WC run on CuAlSn (I4mm), on the lattice of CuInSn finished: average DOS within approximately ±0.2 eV of the Fermi level = 0.424 states/eV per atom, average electron speed at the Fermi level = 10.39 10⁵ m/s
PBE+D3(BJ) run on monoclinic VSnS₄ (P2/m, no. 10), +1.6% axial strain along [001] at fixed cross-section finished: average DOS within approximately ±0.2 eV of the Fermi level = 0.462 states/eV per atom, spin polarisation in the vicinity of the Fermi level = 57.14 %, highest spin moment of any atom = 0.796 μ_B, E(ε) − E(0) = 2.107 meV/atom, uniaxial stress σ (positive in tension) = 2.270 GPa
GGA-PBE run on orthorhombic NbW₂Mo₃ (Cmm2, no. 35) finished: average DOS within approximately ±0.2 eV of the Fermi level = 0.496 states/eV per atom
GGA-PBE run on tetragonal ordered Mo₀.₅W₀.₅B (I4₁md, no. 109), using the MoCrB₂ cell parameters finished: average DOS within approximately ±0.2 eV of the Fermi level = 0.287 states/eV per atom
GGA-PBEsol run on L11 PtCu (R-3m), at 3 GPa finished: average DOS within approximately ±0.2 eV of the Fermi level = 0.413 states/eV per atom, average electron speed at the Fermi level = 7.568 10⁵ m/s, unscreened plasma energy averaged over polarisation directions = 7.153 eV, Drude ħω_p (ab-plane component) = 8.023 eV, c-axis Drude plasma frequency = 4.977 eV, ρ × λ (directional average) = 7.928 10⁻¹⁶ Ω m²
LDA (VWN) run on SiC (P63/mmc) finished: average DOS within approximately ±0.2 eV of the Fermi level = 0.120 states/eV per atom
revPBE run on cubic LiRhAl₂ (Fm3̄m, no. 225) finished: average DOS within approximately ±0.2 eV of the Fermi level = 0.372 states/eV per atom, average electron speed at the Fermi level = 8.085 10⁵ m/s
GGA-PBE run on orthorhombic TiNb₂N₃ (Immm, no. 71), +2% axial strain along [001] at fixed cross-section finished: average DOS within approximately ±0.2 eV of the Fermi level = 0.452 states/eV per atom, E(ε) − E(0) = 6.233 meV/atom, uniaxial stress σ (positive in tension) = 9.124 GPa
r²SCAN run on rhombohedral TiVC₂ (R3̄m, no. 166), (112̄0) in-plane biaxial strain of +2% finished: average DOS within approximately ±0.2 eV of the Fermi level = 0.433 states/eV per atom, average electron speed at the Fermi level = 4.047 10⁵ m/s, E(ε) − E(0) = 14.59 meV/atom, mean in-plane stress (negative in compression) = 12.02 GPa
GGA-PBE run on Ba2AlVO6 (P4/mmm) finished: average DOS within approximately ±0.2 eV of the Fermi level = 0.106 states/eV per atom
RPBE run on rhombohedral ordered In₀.₅Al₀.₅ (R3̄m, no. 166) finished: average DOS within approximately ±0.2 eV of the Fermi level = 0.438 states/eV per atom, average electron speed at the Fermi level = 13.75 10⁵ m/s
r²SCAN run on cubic AgPd₂Sn (F4̄3m, no. 216) finished: average DOS within approximately ±0.2 eV of the Fermi level = 0.386 states/eV per atom, average electron speed at the Fermi level = 9.493 10⁵ m/s